Computed values

Ti3Nb in Pmmn, +2.25% shear strain between [100] and [010] by LDA => density of states within about 0.2 eV of the Fermi level 1.357 states/eV per atom
Ir3PtAl4 in P2/m by MVS => density of states within about 0.2 eV of the Fermi level 0.322 states/eV per atom